Calculated properties

Task: estimate the PBE0-D3(BJ) result for the gas-phase reaction Si(CH3)3(N(CH3)2) → Si(CH2)(CH3)(N(CH3)2) + CH4 (remark: not checked against measurements).
Answer: molar enthalpy of reaction at 298 K 204.3 kJ mol⁻¹ and entropy of reaction at 298 K and 1 bar 140 J/(mol K)

Q: What does LC-ωPBE-D3(BJ)/SMD//B3LYP-D4 give for Si–O bond cleavage in SiF3-OSi(OH)3 (a cluster model of SiO2) by H2PO4⁻ in aqueous solution (microsolvated by 3 extra waters, 1 mol/L etchant, associative route) (remark: this method missed its lab check; the change with temperature is unreliable)?
A: The log10 of the pseudo-first-order Eyring rate constant per bond in s⁻¹ at 80 °C and 1 mol/L etchant is 7.3 and the log10 of the pseudo-first-order Eyring rate constant per bond in s⁻¹ at 160 °C and 1 mol/L etchant is 8.3.

Q: What does r2SCAN+rVV10 give for a free-standing (011) film of 8 cation layers cut from polar orthorhombic (Pca21) ZrO2 (polar axis c, 1×2 cell, with 3 × (F⁻ added on the positive face and O replaced by F on the negative face) per 76 Å² cell) (remark: not checked against measurements; it may have no barrier to the lower form; only metastable)?
A: The (d_7,8 − d_bulk)/d_bulk for cation planes numbered from the +P face is -5.9 %.

Task: estimate the r²SCAN result for a Ga atom (bonded to 5 O; to 4 O without the defect; 3.05 Å from the defect) at an O vacancy holding one H (charge +1; as H on metal; the missing O was bonded to 2 In, 1 Ga and 1 Zn; nearest metals In at 2.0 Å, In at 2.2 Å, Ga at 2.3 Å, Zn at 2.9 Å and Ga at 3.3 Å) in amorphous In-Ga-Zn-O (In:Ga:Zn = 3:1:2) (remark: not checked against measurements; a learned potential made the glass; without the cell's charged background, about 0.2 eV higher per unit of positive charge; with the core hole its sign may differ).
Answer: Ga 1s XPS binding energy shift (initial-state approximation) referenced to the mean of all Ga sites in the defect-free film 0.28 eV and initial-state chemical shift of the Ga 1s XPS binding energy from the same atom's defect-free value -0.06 eV

Task: estimate the HSE06-D3(BJ) on r2SCAN+rVV10 geometries result for a bilayer of WSSe (S-W-Se from the bottom) sliding from AbA BcB to AbA CaC stacking (stacking listed bottom to top, anions in uppercase) (remark: not checked against measurements).
Answer: Δ(V_vac,top − V_vac,bottom) 94.5 mV and 2D ferroelectric polarization (half the magnitude of the out-of-plane dipole change per area on switching) 0.418 pC/m

Q: What does r2SCAN with semicore states give for the 21 Ga atoms in amorphous In-Ga-Zn-O (In:Ga:Zn = 1:3:6) (defect-free, melt-quenched sample 2) (remark: such values missed their lab check; a learned potential made the glass)?
A: The mean absolute ⁷¹Ga NQCC (C_Q) over all Ga nuclei is 19.6 MHz, the mean absolute ⁷¹Ga quadrupolar coupling constant C_Q over the 16 sites coordinated by 4 O atoms is 19.3 MHz and the mean absolute ⁷¹Ga quadrupolar coupling constant C_Q over the 5 sites coordinated by 5 O atoms is 20.6 MHz.

Q: What does ωB97X-D3(BJ) give for the gas-phase ligand exchange TaCl5 + Al(N(CH3)2)3 → Ta(N(CH3)2)Cl4 + Al(N(CH3)2)2Cl?
A: The length of the newly formed Ta–N bond in the first product is 1.90 angstrom, the Mayer's bond order for the new tantalum-nitrogen bond in the first-listed product is 1.35, the net atomic charge of Ta in the first product by Hirshfeld partitioning is 0.63 e, the Al-Cl bond length in the second product (bond formed by the reaction) is 2.10 angstrom, the Mayer bond order of the second product's new aluminum–chlorine bond is 1.13 and the Hirshfeld partial charge q(Al) in the second product is 0.57 e.

Task: estimate the HSE06 result for Hf on In's site next to a vacancy of Ga in InGaZnO4 in P2/m (Ga and Zn ordered in rows, charge -1, spin 1/2, on the In site with 6 O at a mean 2.19 Å, about C1 symmetry, nucleus: Zn with 4 O at 1.95 to 2.00 Å, 1.96 Å from the atom with the most spin, the higher in isotropic coupling's size of 2 such) (remark: the isotropic part lacks core polarization).
Answer: smallest-magnitude principal value of the ⁶⁷Zn hyperfine tensor -14.7 MHz, ⁶⁷Zn HFC tensor eigenvalue of intermediate magnitude -17.6 MHz and largest-magnitude principal value of the ⁶⁷Zn hyperfine tensor -21.8 MHz

Q: What does RPBE ΔSCF on r2SCAN+rVV10 geometries give for a C atom (bonded to H, O and 2 C) of intact adsorbed iPrOH on clean TiN(100) (adsorbed at a surface density of 0.86 × 10¹⁴ per cm²) (remark: not checked against measurements; the hole is probably overscreened in this small cell)?
A: The core-level C 1s binding-energy shift (relative to C bonded to H, O and 2 C in gaseous iPrOH, after adding the adsorbate-free surface's work function) is -1.61 eV.

Task: estimate the r2SCAN on r2SCAN+rVV10 geometries result for an F atom (bonded to B) of intact adsorbed BF3 on hydroxylated monoclinic HfO2(-111), with 2.3 terminal OH and 2.3 bridging OH per nm² (coverage 0.76 per nm²).
Answer: ground-state Bader charge of F -0.84 e, Bader atomic charge q(F) in the core-hole final state, hole charge counted 0.00 e and gain in QTAIM electron population of the adsorbate due to the core hole (exaggerates the charge transfer) 0.14

Task: estimate the harmonic transition-state theory on r2SCAN+rVV10//rev-vdW-DF2 result for SiCl2N(CH3)2* → N(CH3)2* + SiCl2* on Si-terminated tetragonal MoSi2(112) (remark: the same calculation in rev-vdW-DF2 missed its lab check on barriers).
Answer: log10 of the rate constant of the forward reaction in s⁻¹ at 200 °C 8.2, log10 of the rate constant of the forward reaction in s⁻¹ at 300 °C 9.1, log10 of the rate constant of the forward reaction in s⁻¹ at 400 °C 9.7 and lg(k_rev/s⁻¹) at 300 °C, site-normalised, unit coverages 9.2

Q: What does HSE06 give for Ti on Si's site next to a vacancy of Si in 4H-SiC in P63mc (4H polytype, charge -3, spin 1/2, on the hexagonal site of Si and the quasi-cubic site of Si, about C1 symmetry, nucleus: C with 4 Si at 1.88 to 1.91 Å, 2.91 Å from the atom with the most spin)?
A: The isotropic ¹³C hyperfine coupling constant is 15.2 MHz, the axial component b of the carbon-13 hyperfine tensor (A∥ = a + 2b) is 5.28 MHz, the N↑ − N↓ in the atom's Voronoi cell is 0.045 electrons, the integrated s spin density inside the atomic PAW sphere is 0.003 electrons and the p contribution to the site's PAW-sphere spin magnetisation is 0.027 electrons.

Q: What does RPBE give for the hcp Ru(0001) / Sc-terminated CrB-type ScSi(010) junction (stacking listed from the bottom, 9:4 coincidence supercell, up to 2.1% strain, close-packed rows aligned) (remark: the same calculation in r2SCAN missed its lab check; an idealized interface; a lower structure may exist)?
A: The work of adhesion between bottom Ru and top ScSi is 2.54 J/m².

Task: estimate the r²SCAN result for an In atom (bonded to 5 O; 3.89 Å from the defect) at an O vacancy (charge 0; the missing O was bonded to 3 In; nearest metals In at 1.5 Å, In at 1.9 Å, In at 2.9 Å, In at 3.5 Å and In at 3.7 Å) in amorphous In-Ga-Zn-O (In:Ga:Zn = 4:1:1) (remark: such values missed their lab check, which had only other elements; a learned potential made the glass; the structure isn't a minimum in HSE06).
Answer: ¹¹⁵In NQCC (C_Q) -255 MHz and EFG tensor asymmetry 0.52

Q: What does r2SCAN-D4//PBE0-D3(BJ) give for the gas-phase reaction SiH2F2 → SiHF2 + H?
A: The bond dissociation enthalpy at 298 K is 382.0 kJ mol⁻¹.

Q: What does LAK on r2SCAN geometries give for an O atom (bonded to 3 In and 1 Zn; 3.91 Å from the defect) at interstitial H (charge -1; as a hydroxyl; nearest metals Zn at 2.3 Å, Zn at 2.3 Å, In at 2.5 Å, Zn at 2.6 Å and Zn at 2.6 Å) in In-Zn-O in the amorphous phase (In:Zn at. ratio 1:5) (remark: such values missed their lab check; a learned potential made the glass; it may ionize in a larger cell; metals trap two of the electrons, and in HSE06 such forms are almost never as stable as charge +1; includes a lasting rearrangement of the glass)?
A: The ¹⁷O quadrupole coupling constant (C_Q) is 3.26 MHz.

Task: estimate the transition-state theory on r2SCAN+rVV10 result for the etch step HF(g) → F (on 1 Ru) + H (on 1 O) (HF splitting its H-F bond, starting over Ru and O) on Ru(0001), with a quarter layer of O in hcp hollows (2×2) (lateral cell area of 1.01 nm²) (remark: not checked against measurements).
Answer: log10 of the rate constant (s⁻¹) from the adsorbed state at 25 °C 10.5, log10 of the rate constant (s⁻¹) from the adsorbed state at 250 °C 11.4 and log10 of the rate constant (s⁻¹) from the adsorbed state at 600 °C 11.8

Q: What does r²SCAN give for a complex of H at an interstitial site and Sn at a substitutional site in diamond cubic Si (charge state +1) (remark: such values missed their lab check; one k-point can split like atoms by about 0.3 eV; the frozen core may make Si's shifts 10 to 20% too large)?
A: The initial-state Si 2p BE shift vs. pristine bulk (one atom, 2.4 Å from defect center) is 0.75 eV, the initial-state contribution to the Si 2p XPS binding-energy shift from the pristine crystal, averaged over 2 atoms 2.7 Å from the defect centre is 0.33 eV, the initial-state Si 2p BE shift vs. pristine bulk (one atom, 3.0 Å from defect center) is 0.39 eV, the initial-state Si 2p BE shift vs. pristine bulk (one atom, 3.5 Å from defect center) is 0.32 eV, the silicon 2p initial-state chemical shift in binding energy, referenced to the perfect lattice and averaged over the 2 atoms in the lower-valued of 2 distinct sets lying 3.7 Å from the centre of the defect is 0.31 eV and the silicon 2p initial-state chemical shift in binding energy, referenced to the perfect lattice and averaged over the 2 atoms in the higher-valued of 2 distinct sets lying 3.7 Å from the centre of the defect is 0.37 eV.

Task: estimate the scalar-relativistic MP2 result for the Mn–Au pair (neutral atoms, isolated) (lowest-energy electronic solution found, vs. two non-interacting atoms) (remark: not checked against measurements).
Answer: interaction potential at an internuclear distance of 1.3 Å 42.22 eV, interaction potential at an internuclear distance of 1.4 Å 28.01 eV, interaction potential at an internuclear distance of 1.5 Å 18.44 eV, interaction potential at an internuclear distance of 1.6 Å 11.23 eV, interaction potential at an internuclear distance of 1.8 Å 3.193 eV and interaction potential at an internuclear distance of 2 Å -0.357 eV

Task: estimate the PBE0-D3(BJ)//ωB97X-D3(BJ) result for the dissociative (e,2e) ionization of gas-phase Rh(SiH3) to Rh⁺ and neutral SiH3 (remark: not checked against measurements; an atom's spin-orbit lowering may be too small).
Answer: thermodynamic threshold (T = 0 K) 10.31 eV

Q: What does HSE06 on r2SCAN+rVV10 geometries give for C-doped monoclinic Hf0.5Zr0.5O2 (P21/c) with 6.25% of cation sites substituted (0 GPa, Hf15Zr15C2O64 quasirandom supercell, single configuration) (remark: not checked against measurements)?
A: The calculated bandgap (counting any defect levels) is 5.49 eV.

Q: What does ωB97M-V//ωB97X-D3(BJ) give for gaseous MoOCl2(OH2) (name: aquadichlorooxomolybdenum) (remark: not checked against measurements)?
A: The adiabatic electron affinity for forming the anion as weakly bound fragments is 1.78 eV.

Task: estimate the GGA-PBEsol result for the band of the antisymmetric Zn-F stretch of F bonded to three Zn (mixed with the skeletal bend at Zn bonded to four F and O; skeletal bend at Zn bonded to two F and two O; 12 modes per cell) on fluorinated wurtzite ZnO(10-10), with 11.9 F per nm² (lateral cell size 1.3 nm²) (remark: such values missed their lab check in r2SCAN+rVV10; less sure, as it couples to atoms that were held).
Answer: intensity-weighted ⟨ν̃_harm⟩ 363 1/cm

Task: estimate the r2SCAN on HSE06 geometries result for a complex of a vacancy on the O sublattice and Mg replacing Si in α-quartz SiO2 in P3221 (charge -1, spin 1/2, about C1 symmetry, nucleus: O with 2 Si at 1.61 to 1.62 Å, 1.62 Å from the atom with the most spin) (remark: in a test radical the isotropic part was over 25% off the all-electron value).
Answer: isotropic ¹⁷O HFCC -47.8 MHz and anisotropic ¹⁷O hyperfine coupling constant b (A∥ = a + 2b) -13.1 MHz

Task: estimate the transition-state theory on r2SCAN+rVV10 result for the reaction Cl* + H* → HCl(g) (recombinative desorption) at neighbouring atoms of two dimers in one row (Si-Cl and Si-H) on otherwise H-covered Si(001)-2×1, with one Ge atom just under the site (2.36 nm² cell) (remark: this method missed its lab check on barriers; the products lie above the transition state).
Answer: decadic logarithm of the kinetic constant for passing over the barrier, k in s⁻¹, at 400 °C -8.2, decadic logarithm of the kinetic constant for passing over the barrier, k in s⁻¹, at 600 °C -3.1, decadic logarithm of the kinetic constant for passing over the barrier, k in s⁻¹, at 800 °C 0.1 and decadic logarithm of the kinetic constant for passing over the barrier, k in s⁻¹, at 1000 °C 2.3

Q: What does r²SCAN give for the Cu/Ti/Cu via interface, fcc Cu(111) on both sides, with 2 atomic planes of hcp Ti(0001) (layers named in order from the bottom, domain matching 4:3:4 in surface cells, strain within 0.4%, close-packed rows offset in azimuth by 30° then 30° relative to the preceding layer, one lead twinned relative to the other) (remark: an idealized interface; a lower structure may exist)?
A: The interface distance d_int between Ti and the bottom Cu is 2.27 angstrom and the minimum interatomic distance d_min(Cu–Ti) across the Cu(bottom)/Ti interface is 2.49 angstrom.

Q: What does GGA-PBEsol give for Ta at a Σ17(530)[001] STGB of bcc Mo (one segregated atom for every 0.87 nm² of boundary) (remark: only its sign in r2SCAN was checked against measurements)?
A: The effect of solute on work of separation, per solute atom, Rice-Wang (positive = cohesion-enhancing, negative = embrittling), without solute rearrangement to other surface sites is 0.13 eV.

Q: What does r²SCAN give for Ce-doped t-ZrO2 (P42/nmc, 37.5% Ce on cation sites) (0 GPa, Zr20Ce12O64 quasirandom supercell, single configuration) (remark: the same calculation in r2SCAN+rVV10 missed its lab check; the tetragonal cell is distorted, and is tetragonal only on average)?
A: The mean strain-clamped static permittivity, electronic plus ionic is 46.0, the smallest eigenvalue of the static ε_r tensor at zero strain change is 27.2, the intermediate principal clamped static permittivity ε^S is 52.0 and the maximum principal value of the clamped static dielectric tensor (constant strain) is 58.7.

Task: estimate the rev-vdW-DF2//r2SCAN+rVV10 result for Ta(NtBu)(NEt2)3 adsorbed on β-Si3N4(0001) with 6.0 F and 6.0 NH per nm² (undissociated, 0.67 molecules/nm²) (remark: not checked against measurements).
Answer: binding energy to the surface (negative if bound) -0.75 eV

Task: estimate the r²SCAN result for Ir self-diffusion along the Σ3 (111)[1-10] symmetric tilt grain boundary in fcc Ir (remark: this method missed its lab check).
Answer: vacancy formation energy of Ir 1.36 eV and formation energy of the Ir self-interstitial atom (SIA) 9.10 eV

Task: estimate the HSE06 result for polar orthorhombic (Pca21) HfO2 with Ce on 12.5% of the cation sites, with the dopants clustered on neighbouring sites (stress-free, Hf28Ce4O64 cell, single domain, axis 1 the long one and 3 along the polarization as counted from fluorite) (remark: not checked against measurements).
Answer: e33 -1.42 C/m2, e31 -1.86 C/m2, e32 -1.44 C/m2, e15 -0.27 C/m2 and e24 0.52 C/m2

Task: estimate the r2SCAN-D4/SMD//B3LYP-D4 with 12 explicit outer waters result for the aqueous complexation reaction [Ga(H2O)6]³⁺ + C7H5O2⁻ = [Ga(C7H5O2)(H2O)5]²⁺ + H2O (ligand, in any protonation state: benzoate) (remark: the same calculation in ωB97M-V/SMD missed its lab check; the method's mean absolute error on like measurements is 1.9 log units).
Answer: common logarithm of the equilibrium binding constant at 25 °C 7.0